| Crystal | Space group | System | Functional | ΔE$_{ads}$ of NH$_{3}$ at the RPA level [eV] |
|---|---|---|---|---|
| (0001)-oriented Ca$_{2}$BeZn$_{3}$P$_{4}$ surface | P-3m1, no. 164 | sites: 1 | the study of adsorption in the RPA (on RPBE's orbitals and r²SCAN's structures) | -1.12 |